{"compound": "S1 Se3 W2", "space_group": "Pmn2₁, #31", "system": "2D form, 2 monolayers", "method": "LDA", "remark": "doubtful", "ionization potential [eV]": 5.4}
{"compound": "MgZn4Te5", "space_group": "R3m", "system": "(11-20) surface, 6.6 Å film", "method": "PBE", "ionization potential [eV]": 5.3}